compound	space group	system	functional	remark	result
V_O defect in the interface region of Al2O3 on GaN(0001)	-	2.7 Å into the amorphous Al2O3 from interface 1, the Ga face, (0001), of GaN against Al2O3, total charge 0, reaction: the O vacancy + H2 → 2 H on its cations	HSE06 hybrid DFT	one path at one site in one model; the reactants have a lower arrangement; not checked against measurements	initial-state energy on the reaction path, measured from the bare neutral site and isolated H2 0.81 eV
the reaction Ir(cyclo[CH2CHCHCHCHCH])* → Ir* + cyclo[CH2CHCHCHCHCH]* on Ir(211)	-	-	RPBE//rev-vdW-DF2	this method puts whole depositions too far uphill	energy of reaction with all species adsorbed separately 0.01 eV
(La,Y):Hf0.5Zr0.5O2, tetragonal P42/nmc, 3.12% La plus 3.12% Y cation-site substitution with compensating vacancies on 1.56% of O sites	-	stress-free, Hf15Zr15LaYO63 SQS supercell, one configuration	r²SCAN+rVV10	the tetragonal cell is distorted, and is tetragonal only on average	mean Bader charge on La atoms 2.15 e; mean Bader charge on Hf atoms 2.73 e; mean Bader charge on Zr atoms 2.69 e; mean Bader charge on Y atoms 2.26 e; mean Bader charge on O atoms -1.36 e
α-quartz SiO2(0001) with 9.7 geminal silanols per nm²	-	ordered monolayer of the aminosilane C16H21NSi (O-H* + R-SiMe2(NMe2) → O-SiMe2R* + HNMe2, R = biphenyl-4-yl), 3.25 molecules per nm², 2 per cell	BEEF-vdW on rev-vdW-DF2 geometries	this kind of calculation missed its lab check; such changes were mostly too negative	vacuum level shift ΔE_vac on coating, excluding band bending -1.55 eV
β-Ga2O3	C2/m	Ag on Ga's site, in its lowest form at each charge	DD-r²SCAN	the supercell may bias an open shell's anisotropy; not checked against measurements	lowest principal elastic dipole moment at charge 0 (positive sign: defect expands the lattice) 6.9 eV; intermediate eigenvalue of the elastic dipole tensor in charge state 0 (positive for lattice expansion) 8.7 eV; largest principal value of the elastic dipole tensor in charge state 0 (positive for lattice expansion) 9.8 eV
Σ11 (332)[1-10] symmetric tilt grain boundary in bcc W	-	-	PBEsol + spin-orbit coupling + Landauer transport	the same calculation in r2SCAN missed its lab check	area-specific resistance 1.96 fΩ m²; mean reflection coefficient for electrons 60.6 %; area-normalised Landauer conductance, G/A 0.3101 ×10¹⁵ S/m²
SnO2 (P42/mnm) doped on the Sn site at an atomic ratio Nb/(Nb + Sn) = 2.08% (5.7×10²⁰ cm⁻³)	-	regularly spaced neutral dopants, constrained to the pristine r2SCAN cell, no SO coupling	LAK on r²SCAN geometries	not checked against measurements; dopant states pin the Fermi level, so the carrier count is an estimate	scattering potential of the dopant for conduction electrons (product of cell volume and r.m.s. matrix element, wave vector change 0.57 Å⁻¹, 1.07 eV from the band edge) 53 eV Å³
gaseous SiMe2(NEt2)	-	name: (diethylamido)dimethylsilicon	ωB97X-D3(BJ)	-	Hirshfeld charge of the silicon atom 0.25 e; Hirshfeld group charge of each methyl ligand -0.09 e; Hirshfeld partial charge on the diethylamino group -0.07 e; Hirshfeld atomic spin population of silicon 0.67; Hirshfeld spin on each CH₃ ligand 0.09; sum of Hirshfeld atomic spin populations over the diethylamido ligand 0.15
isolated O⁰–Lu⁰ atom pair	-	state: lowest found, energy reference: free atoms	scalar-relativistic MP2	not checked against measurements	interaction energy at a separation of 0.2 Å 8986.5 eV; interaction energy at a separation of 0.25 Å 5473.2 eV; interaction energy at a separation of 0.3 Å 3552.4 eV; interaction energy at a separation of 0.35 Å 2372.9 eV; interaction energy at a separation of 0.4 Å 1625.9 eV; interaction energy at a separation of 0.45 Å 1146.3 eV
C vacancy near the interface of SiO2 on 4H-SiC(1-100)	-	5.6 Å past interface 1 into 4H-SiC, position bonded to 4 silicon atoms	HISS	one site in one model; a metastable level in HSE06; the same calculation in HSE06 missed its lab check	(0/-1) charge transition level above the VBM of 4H-SiC 3.04 eV
MoOBr2* on Si-terminated Mo3Si(110)	-	-	detailed balance with unit sticking on rev-vdW-DF2	this method missed its lab check on binding energies	base-10 logarithm of the desorption rate constant in s⁻¹ at 200 °C -24.9; base-10 logarithm of the desorption rate constant in s⁻¹ at 300 °C -17.3; base-10 logarithm of the desorption rate constant in s⁻¹ at 400 °C -12.0
wurtzite zinc monoxide	P63mc	substitutional As impurity at the O site, uncharged, spin magnetic moment 1 μB	HSE06 hybrid DFT	-	distance between As and its nearest Zn neighbour 2.30 angstrom; k_stretch(As–Zn) for the nearest Zn 7.9 eV/Å²; 2nd shortest As-Zn interatomic distance around As 2.32 angstrom; radial As–Zn force constant kr (2nd closest neighbouring Zn atom) 7.0 eV/Å²; 3rd shortest As–Zn interatomic distance 2.32 angstrom; As–Zn stretching force constant for the 3rd nearest Zn atom 8.0 eV/Å²
PbCa3	Pm-3m	r2SCAN lattice parameters and atomic positions	DFT (PBEsol)	it has a gap, or nearly one, in some functional, so may be no metal; the lattice has imaginary phonons at 295 K in one or more functionals	mean Fermi velocity vF 3.51 ×10⁵ m/s
hydroxylated monoclinic ZrO2(-111), with 4.5 bridging OH per nm²	-	S atom (in C6H5S; bonded to C, and to Zr of the surface; accepting an H bond from O) of reacted PhSH (split into C6H5S (on Zr) and H (on O)), coverage 0.75 per nm²	HSE06 ΔSCF on r²SCAN+rVV10 geometries	not checked against measurements; other products may be lower	core-level S 2p3/2 binding-energy shift (relative to S bonded to H and C in gaseous PhSH) -3.32 eV
Ru (elemental ruthenium)	P63/mmc	unsupported 1.71-nm-thick nanosheet with (0001) faces, made, 8-atomic-layer slab, ordered O adsorption on the top side at 7.9 × 10¹⁴ atoms/cm², conduction along [11-20] at 300 K, site-projected within atomic spheres	r2SCAN meta-GGA	-	fraction of the ballistic conductance carried by layer 6 from the top 11.3 %; fraction of the ballistic conductance carried by layer 7 from the top 11.7 %; fraction of the ballistic conductance carried by layer 8 from the top 16.3 %
amorphous oxide with a metal composition of In:Ga:Zn = 5:1:3	-	In atom (neighbours O at 2.07, 2.10, 2.15, 2.15 and 2.23 Å; nearest metal Zn at 2.94 Å; 2.32 Å from the defect) at an O vacancy (charge +2; the missing O was bonded to 3 In and 1 Ga; nearest metals In at 2.3 Å, In at 2.3 Å, Ga at 2.5 Å, In at 2.6 Å and In at 3.4 Å)	HSE06 on r²SCAN geometries	such values missed their lab check, which had only other elements; a learned potential made the glass	¹¹⁵In NMR quadrupolar coupling parameter C_Q 340 MHz; asymmetry ηQ of the quadrupole coupling tensor 0.85
isolated Mg atom adsorbed on the bare Ta termination of θ-TaN(0001)	-	-	r²SCAN+rVV10	this method missed its lab check on barriers; the slab's magnetism may be an artefact	activation energy for adatom hopping along the easiest direction 0.152 eV
layer of adsorbed CO on Si/Ti-terminated C54-phase TiSi2(131) (lattice parameters a < b < c)	-	A = 1.11 nm²	rev-vdW-DF2	lies above a mixture of thinner and denser layers in rev-vdW-DF2	surface work function at 11.8 adsorbates/nm² 6.16 eV; average net Bader charge on each adsorbate at 11.8 nm^-2 -0.39 e
HfO2 (Pca2₁)	-	biaxially strained (+1%) (101) film, monodomain state, direction 1 the long axis and direction 3 the polar axis, with P measured from fluorite	r²SCAN+rVV10	not checked against measurements	elastic stiffness C44 95 GPa; elastic stiffness C55 93 GPa; elastic stiffness C66 135 GPa
gaseous Ir(hfac)(C2H4)	-	name: (ethylene)(hexafluoroacetylacetonato)iridium	binary-encounter-Bethe (BEB) theory on Hartree-Fock orbitals with an ωB97M-V threshold	not checked against measurements; Hartree-Fock's electronic state may differ from DFT's	Maxwellian EII rate coefficient at kT_e = 2 eV 7e-16 m³/s; Maxwellian EII rate coefficient at kT_e = 3 eV 4.6e-15 m³/s; Maxwellian EII rate coefficient at kT_e = 5 eV 2.8e-14 m³/s; Maxwellian EII rate coefficient at kT_e = 10 eV 1.5e-13 m³/s
Al3Sc (scandium trialuminide)	Pm-3m	Al-rich by 0.2 at.%	PBEsol + transition-state theory with r²SCAN vibrations	the same calculation in r2SCAN missed its lab check on diffusion in compounds; a lower path may exist	Ea of the net-transport (non-tracer) diffusivity of Sc at 300 °C 3.39 eV; log10 D_Sc (cm²/s) at 100 °C, net transport, not tracer -47.4; log10 D_Sc (cm²/s) at 300 °C, net transport, not tracer -31.7; log10 D_Sc (cm²/s) at 400 °C, net transport, not tracer -27.2
(Sn_Ga + H) near the a-SiO2/a-InGaZnO4 interface (model 2)	-	within non-crystalline InGaZnO4, 6.3 Å from interface no. 1	HSE06 hybrid DFT	one site in one model	total spin magnetisation in charge state +2 0.00 μB
polar orthorhombic (Pca21) HfO2 with Ca on 3.12% of the cation sites and compensating vacancies on 1.56% of the O sites	-	(111) film at -1% biaxial strain, one quasi-random Hf31CaO63 cell	r²SCAN+rVV10	not checked against measurements	direction-averaged clamped-strain static permittivity 20.3; out-of-plane static dielectric constant at fixed strain 21.3; direction-averaged optical permittivity 4.68; εa at fixed strain (static, long axis) 18.2; ε22^S (static) 21.4; static k value along the polar c axis at fixed strain 21.3
pristine Mo(110)	-	MoCl5 adsorbed on a full inhibitor layer of 1,3-dimethylimidazol-2-ylidene (bound by IMe → C5H7N2* + ½ H2; 2.6 per nm²), less one molecule per cell,, 1.54 nm² supercell, gas pressure 10 Pa	transition-state theory on rev-vdW-DF2//r²SCAN+rVV10	not checked against measurements; with estimated vibrations	log10 θeq of the intact molecule at 400 °C, neglecting reactions 0.0
Ge(110) surface with H termination	-	reaction Si2H6(g) + H* → SiH3* + SiH4(g) (exchange with a surface group; the molecule's Si atom gives one of its own H atoms to the leaving group, and takes the surface's) at a surface Ge atom, surface supercell of 1.36 nm²	r²SCAN+rVV10	-	change in activation energy on including ZPE, with the adsorbed state as the initial state -0.07 eV; change in the transition-state energy on including ZPE, versus separated reactants -0.05 eV; change in the pre-reaction adsorption energy on including ZPE 0.03 eV; change in zero-point energy from the separated reactants to the separated products 0.00 eV
Hf0.5Zr0.5O2 in the polar orthorhombic Pca2_1 structure with Mo replacing 12.5% of the cations and 6.25% of the cation sites left empty for charge compensation	-	stress-free, Zr14Hf12Mo4O64 SQS supercell, one configuration	DFT-LDA	not checked against measurements	theoretical E_gap (counting any defect levels) 1.54 eV
surface decomposition of CH3NH2* to CH2NH2* + H* on the Si termination of NbSi2(10-12)	-	-	RPBE//rev-vdW-DF2	the surface itself rearranges	forward barrier Ea,fwd, referenced to the adsorbed reactant 1.59 eV
reaction Ni(cyclo[CCHCHCHCH])* → Ni* + cyclo[CCHCHCHCH]* on Ni-terminated δ-Ni2Si(100) (axes b < a < c)	-	-	r²SCAN+rVV10//rev-vdW-DF2	the same calculation in rev-vdW-DF2 missed its lab check; the saddle has no imaginary mode on a rigid slab	forward barrier Ea,fwd, referenced to the adsorbed reactant 0.78 eV
β-trisilicon tetranitride	-	Si-O pair (Si(N)–O(i)), ground-state structure at each charge state q	r2SCAN meta-GGA	not checked against measurements	P_min (q = -3, EF at VBM), lowest principal value of the elastic dipole tensor Pij (P > 0 for expansion) -2.3 eV; median eigenvalue of Pij for q = -3 and EF = Ev (positive = lattice expansion) 25.4 eV; highest principal component of the elastic dipole tensor, P_max (charge state -3, Fermi level at the valence band maximum, positive for expansion of the host) 29.5 eV
a-InGaZnO4 (cooling rate 3 K/ps)	-	O atom (bonded to 2 In and 1 Zn; 3.28 Å from the defect) at an O vacancy holding one H (charge -1; as H on metal; the missing O was bonded to 1 In, 1 Ga and 2 Zn; nearest metals Ga at 1.7 Å, Zn at 1.9 Å, In at 2.4 Å, Zn at 2.5 Å and Ga at 3.5 Å)	HSE06 on r²SCAN geometries	such values missed their lab check; a learned potential made the glass; it may ionize in a larger cell; metals trap two of the electrons, and in HSE06 such forms are almost never as stable as charge +1	¹⁷O C_Q 5.78 MHz
WF6 adsorbed on amorphous Al2O3 with 7.2 F per nm²	-	coverage 0.90 per nm², intact	r²SCAN+rVV10	not checked against measurements; one small patch, and a learned potential made the glass; the surface is metastable, as it has a lower form; a bond of the surface opens	ΔE_ads (negative means binding) -2.03 eV
gas-phase dissociative ionization e⁻ + GeH3(OtBu) → GeH2(OtBu)⁺ + H + 2 e⁻	-	-	r²SCAN-D4//ωB97X-D3(BJ)	not checked against measurements	thermochemical threshold Eth(0 K) 10.40 eV